Q: What does r2SCAN give for rhombohedral Ti2Pd3Cu3 (space group R32)?
A: The ΔHf is -0.39 eV/atom.

Q: What does r2SCAN give for B2 MgAu?
A: The absorption cross section per unit volume of a small sphere in water from 400 to 700 nm is 6.8 μm²/μm³ and the absorption cross section per unit volume of a small sphere in water from 700 to 1350 nm is 2.3 μm²/μm³.